* TiC [Fm-3m], interstitial I, most stable site, I takes a site of C and pushes that atom out, I next to 6 Ti and 13 C, host C displaced off the lattice sites: r2SCAN meta-GGA nearest I–Ti separation 2.46 Å, nearest I–C separation 2.92 Å, d(I–V_C) with the vacancy at the nearest ideal C site 0.08 Å